DFT results

* In2PdIrMg4 (P-6m2): HSE12s theoretical bandgap energy 0.00 eV
* Zr2AuZn (I4/mmm): HSE average DOS within approximately ±0.2 eV of the Fermi level 0.858 states/eV per atom, average electron speed at the Fermi level 5.136 10⁵ m/s
* ZrHfSiGeO8 (I-4m2): MACE-MPA-0 (machine-learned potential) second-order elastic constant C44 82.10 GPa, maximum zone-centre vibrational frequency of the computational cell 921.0 1/cm, VRH Poisson's ratio 0.313, longitudinal sound speed in the polycrystalline material 7.241 km/s, polycrystalline transverse sound velocity 3.776 km/s, θ_D^el 555.3 K
* Mn (R-3m): DFT-LDA average DOS within approximately ±0.2 eV of the Fermi level 1.344 states/eV per atom, average electron speed at the Fermi level 3.062 10⁵ m/s
* InSrGeH (P3m1): HSE formation enthalpy -0.43 eV/atom
* Ga8Sb7P (F-43m): r²SCAN density 5.401 g/cm3, mean nearest-neighbour distance 2.573 Å, length of lattice vector a 12.10 Å, mean bond length at the P site for 4-fold coordination 2.470 Å, mean bond length at the Sb site for 4-fold coordination 2.643 Å
* Ca3BaTe4 (P4/mmm): SevenNet-l3i5+D3(BJ) (machine-learned potential) formation enthalpy -1.67 eV/atom
* Sr3AsBr3 (Pm-3m): GGA-PBEsol lowest zone-centre optic mode frequency (negative when imaginary) 30.79 1/cm, average high-frequency dielectric constant 5.055, long-wavelength refractive index n_∞ averaged over polarisation directions 2.248, optical birefringence (extraordinary minus ordinary) 0.000
* GaMg2PN4 (Pmn2_1), -0.8% biaxial strain in the (001) plane: r2SCAN+D3(BJ) total (electronic + ionic) dielectric constant 8.3
* AgCuSc (I4mm): GGA-PBEsol volume per atom 16.3 Å³/atom
* GaIn2Sc2N5 (C2/m): r²SCAN (remark: doubtful) CBM effective mass 0.20 mₑ
* Al4CO4 (Cmc2_1), +1% uniaxial strain along [010]: r2SCAN+D3(BJ)-ATM (remark: without LO-TO splitting) top zone-centre optical mode 921 1/cm
* CsSbCl6 (R-3), +2.4% biaxial strain in the (0001) plane, other dimensions held: HSE theoretical smallest direct gap 3.394 eV
* AgCs5Br4 (I4/mmm): GGA-PBEsol reciprocal of the direction-averaged inverse hole effective mass 0.595 mₑ, arithmetic mean of the Voigt and Reuss shear moduli 5.08 GPa, E_Hill 13.21 GPa, second-order elastic constant C11 17.62 GPa, second-order elastic constant C12 12.46 GPa
* TiSiO4 (P2/c): r²SCAN volume per atom 8.9 Å³/atom
* ZnPdZr4 (P4/mmm): GGA-PBEsol resistivity–mean free path product in the basal plane 11.85 10⁻¹⁶ Ω m², ρ_0λ along c 21.02 10⁻¹⁶ Ω m², VRH Poisson's ratio 0.325, longitudinal sound speed in the polycrystalline material 4.910 km/s, polycrystalline transverse sound velocity 2.501 km/s, θ_D^el 310.1 K